First-principles data

amorphous gallium zinc oxide with an atomic Ga:Zn ratio of 1:5, O atom (bonded to 1 Ga and 2 Zn; 2.91 Å from the defect) at an O vacancy holding two H (charge 0; as two H on metals; the missing O was bonded to 1 Ga and 3 Zn; nearest metals Ga at 1.6 Å, Zn at 2.1 Å, Zn at 2.2 Å, Zn at 3.0 Å and Zn at 3.5 Å) by LAK on r2SCAN geometries (remark: such values missed their lab check; a learned potential made the glass; includes a lasting rearrangement of the glass) -> quadrupole coupling C_Q of ¹⁷O 4.87 MHz
the aqueous conversion of [WF4(OH)(H2O)]⁻ (octahedral, triplet) to [WF4(OH)(H2O)]⁻ (octahedral, singlet) by ωB97M-V/SMD//B3LYP-D4 with no outer waters (remark: not checked against measurements) -> standard Gibbs energy change at 25 °C 73.5 kJ/mol
Ru 5-atom cluster on α-cristobalite SiO₂(101) with 4.9 Cl per square nanometre, most stable structure located, not reacted with the substrate by r2SCAN+rVV10 (remark: this method missed its lab check; rests on an intact structure that is metastable against reacting with the surface; the heaped form may be barely stable, or a saddle) -> energy per atom relative to the bulk metal 3.43 eV, binding energy per atom against free atoms (positive if bound) 3.24 eV, energy to split into adsorbed clusters of 3 and 2 atoms 4.96 eV
gaseous GeCl2(NEt2), name: dichloro(diethylamido)germanium by binary-encounter-Bethe (BEB) theory on G0W0 levels//ωB97X-D3(BJ) (remark: not checked against measurements) -> total electron-impact ionization cross section at 70 eV 24.4 Å², total electron-impact ionization cross section at 100 eV 23.4 Å², total electron-impact ionization cross section at 200 eV 18.1 Å², total electron-impact ionization cross section at 500 eV 10.4 Å², total electron-impact ionization cross section at 1000 eV 6.26 Å²
Si(100)-(2×1):F with one F per dimer atom, etch step (*Si)2(*SiF)SiF → the surface without it + SiF2(g) (SiF2 leaving, with its neighbour's F; biaxially strained by +2%), simulation cell of 1.23 nm² by r2SCAN+rVV10 (remark: this method missed its lab check on barriers; for the first to leave a perfect terrace) -> activation barrier 4.78 eV, reverse barrier (from an intermediate) 0.50 eV, overall barrier (largest rise from any state to a later one, desorption included) 5.20 eV
HfZrO₄ (Pc), La-on-Hf substitution adjacent to a La-on-Zr substitution, polar orthorhombic phase, Hf and Zr in alternate (001) planes, charge 0, atom: Hf with 7 O at 2.03 to 2.31 Å, 3.6 Å from the defect by HSE06 ΔSCF on r2SCAN geometries (remark: such values missed their lab check, which had only other elements; the frozen core may make Hf's shifts 10 to 20% too large) -> core-level Hf 4f binding-energy shift (relative to the perfect crystal) -0.32 eV
tetragonal NbAs (I4₁md), free-standing (001) slab, 4.12 nm thick,, 28-atomic-layer slab with different top and bottom surfaces, top terminated by Nb, at 300 K, in-plane transport along the better-conducting <100> direction, site-projected within atomic spheres by r2SCAN meta-GGA (remark: magnetic here, unlike the bulk, perhaps spuriously; very sensitive to the Fermi level) -> share of the ballistic conductance (layer 19 from the top, Nb) 3.5 %, share of the ballistic conductance (layer 20 from the top, As) 0.5 %, share of the ballistic conductance (layer 21 from the top, Nb) 4.1 %, share of the ballistic conductance (layer 22 from the top, As) 1.1 %, share of the ballistic conductance (layer 23 from the top, Nb) 7.1 %, share of the ballistic conductance (layer 24 from the top, As) 1.0 %
reaction Co(EtCp)2(g) + 2 SiH3N(CH3)2(g) → CoSi2(s) + 2 cyclo[C(CCH2)CHCHCHCH](g) + 2 CH3NCH2(g) + 7 H2(g) by RPBE//rev-vdW-DF2 (remark: this method missed its lab check, putting depositions too far uphill) -> electronic reaction energy 6.24 eV, reaction free energy with each gas at 1 bar (200 °C) 0.02 eV, reaction free energy with each gas at 1 bar (300 °C) -1.01 eV, reaction free energy with each gas at 1 bar (400 °C) -2.07 eV